First-principles data

The (01-18) facet of ordered In0.5Ga0.5Te (space group R3m) was studied in r2SCAN (remark: may be polar), where its surface energy equals 0.32 J/m².